{"compound": "Al3CuTi2", "space_group": "Cmmm, orthorhombic", "method": "PET-OMat-S (machine-learned potential)", "VRH shear modulus G [GPa]": 67.72, "VRH Young's modulus [GPa]": 169.4, "Poisson's ratio (Hill)": 0.251, "polycrystalline longitudinal sound velocity [km/s]": 6.827, "polycrystalline shear wave velocity [km/s]": 3.938, "Debye temperature ΘD from the average sound velocity [K]": 525.2}
{"compound": "Be2Zn2TeSe3", "space_group": "Pm", "method": "DFT-r2SCAN", "ε∞ (isotropic average)": 6.347, "isotropically averaged refractive index n(λ → ∞)": 2.519}
{"compound": "LaPtSb", "space_group": "F-43m, cubic", "system": "at the lattice parameters of LaNiSb", "method": "HSEsol", "calculated smallest direct gap [eV]": 1.576}
{"compound": "F8Sn2Zr", "space_group": "C2/m, monoclinic", "method": "rVV10", "lowest optical phonon frequency at Γ (imaginary shown as negative) [cm⁻¹]": 61.81}
{"compound": "TiVW2", "space_group": "P4/mmm, tetragonal", "method": "DFT-HSE06", "average DOS within approximately ±0.2 eV of the Fermi level [states/eV per atom]": 1.005, "avg. Fermi velocity vF [10⁵ m/s]": 5.084}
{"compound": "Ca2MgO3", "space_group": "P-3m1, trigonal", "method": "rigid-ion Morse (force field)", "cell volume per atom [Å³/atom]": 12}
{"compound": "ordered Sn0.1Si0.9", "space_group": "I-4, tetragonal", "method": "DFT-PBEsol", "density ρ [g/cm³]": 2.908, "nearest-neighbor distance averaged over all atoms [Å]": 2.375, "cell length a [Å]": 8.749, "cell length c [Å]": 5.542, "avg. NN distance at the Sn site (4 neighbors) [Å]": 2.569}
{"compound": "GaGeInTe3", "space_group": "I4mm, tetragonal", "method": "DFT-HSE06", "remark": "doubtful: the average over energy may be far from the value at the Fermi level itself, and can even change the other way", "average DOS within approximately ±0.2 eV of the Fermi level [states/eV per atom]": 0.325}